{"formula": "the gas-phase dissociative electron attachment e⁻ + MnMe(CO)4 → Mn(CO)4⁻ + CH3", "xc": "r2SCAN-D4//ωB97X-D3(BJ)", "remark": "not checked against measurements", "thermodynamic threshold (T = 0 K) [eV]": -0.46}
{"formula": "gas-phase dissociative ionization e⁻ + iPrOH → CH3CHOH⁺ + CH3 + 2 e⁻", "case": "parent molecule: isopropanol", "xc": "CCSD(T)//ωB97X-D3(BJ)", "thermodynamic threshold (T = 0 K) [eV]": 10.39}
{"formula": "reaction VO2(OH)(g) + e⁻ → VO2⁺(g) + OH⁻(g) + e⁻", "xc": "ωB97M-V//ωB97X-D3(BJ)", "remark": "not checked against measurements", "thermodynamic threshold (T = 0 K) [eV]": 11.52}
{"formula": "the gas-phase dissociative ionization e⁻ + Co(CO)2(NO)(NCMe) → Co(CO)2(NCMe) + NO⁺ + 2 e⁻", "case": "NCMe: acetonitrile", "xc": "r2SCAN-D4//ωB97X-D3(BJ)", "remark": "not checked against measurements", "thermodynamic threshold (T = 0 K) [eV]": 12.00}
{"formula": "dissociative electron ionisation of isolated RhCl(PF3)2 (products: RhCl(PF3), PF3⁺, 2 e⁻)", "xc": "PBE0-D3(BJ)//ωB97X-D3(BJ)", "remark": "not checked against measurements; a ground state's spin is unsure", "thermodynamic threshold (T = 0 K) [eV]": 13.17}
{"formula": "gas-phase dissociative ionization e⁻ + ZrCl3(OPh) → ZrCl2(OPh)⁺ + Cl + 2 e⁻", "xc": "B2GP-PLYP-D3(BJ)//ωB97X-D3(BJ)", "remark": "not checked against measurements", "thermodynamic threshold (T = 0 K) [eV]": 12.11}
{"formula": "the gas-phase dissociative ionization e⁻ + Co(CO)2(NO) → Co(CO)(NO) + CO⁺ + 2 e⁻", "xc": "CCSD(T)//ωB97X-D3(BJ)", "remark": "not checked against measurements; some of this molecule's thresholds have a large triples correction", "thermodynamic threshold (T = 0 K) [eV]": 15.62}
{"formula": "the gas-phase dissociative electron attachment e⁻ + MgClBr → MgBr⁻ + Cl", "xc": "PBE0-D3(BJ)//ωB97X-D3(BJ)", "remark": "not checked against measurements", "thermodynamic threshold (T = 0 K) [eV]": 2.99}
{"formula": "gas-phase dissociative ionization e⁻ + SiH2(SMe2) → SiH2 + Me2S⁺ + 2 e⁻", "xc": "ωB97M-V//ωB97X-D3(BJ)", "remark": "not checked against measurements", "thermodynamic threshold (T = 0 K) [eV]": 9.66}
{"formula": "the gas-phase dissociative ionization e⁻ + ZnMe2(OMe2) → ZnMe(OMe2) + CH3⁺ + 2 e⁻", "xc": "PBE0-D3(BJ)//ωB97X-D3(BJ)", "remark": "not checked against measurements", "thermodynamic threshold (T = 0 K) [eV]": 13.08}
{"formula": "the gas-phase dissociative electron attachment e⁻ + GeClBr2 → GeClBr + Br⁻", "xc": "ωB97M-V//ωB97X-D3(BJ)", "remark": "not checked against measurements", "thermodynamic threshold (T = 0 K) [eV]": -1.91}
{"formula": "electron-attachment-induced fragmentation of vapor-phase AlCl2(PH3) into AlCl(PH3)⁻ and neutral Cl", "xc": "r2SCAN-D4//ωB97X-D3(BJ)", "remark": "not checked against measurements", "thermodynamic threshold (T = 0 K) [eV]": 3.27}
{"formula": "gas-phase ion-pair formation e⁻ + SnMe3(O2CH) → SnMe3⁺ + O2CH⁻ + e⁻", "xc": "PBE0-D3(BJ)//ωB97X-D3(BJ)", "remark": "not checked against measurements", "thermodynamic threshold (T = 0 K) [eV]": 7.03}
{"formula": "gas-phase electron–SnH2Br collision process yielding the SnHBr⁺ fragment ion, a neutral H atom and 2 free electrons", "xc": "ωB97M-V//ωB97X-D3(BJ)", "remark": "not checked against measurements", "thermodynamic threshold (T = 0 K) [eV]": 10.54}
{"formula": "gas-phase ion-pair dissociation e⁻ + InHCl2 → InCl2⁺ + H⁻ + e⁻", "xc": "PBE0-D3(BJ)//ωB97X-D3(BJ)", "remark": "not checked against measurements", "thermodynamic threshold (T = 0 K) [eV]": 10.27}
{"formula": "neutral loss of CO on electron ionization of gaseous MoBr(CO)2 (products: MoBr(CO)⁺ + CO + 2 e⁻)", "xc": "B2GP-PLYP-D3(BJ)//ωB97X-D3(BJ)", "remark": "not checked against measurements; a ground state's spin is unsure", "thermodynamic threshold (T = 0 K) [eV]": 9.36}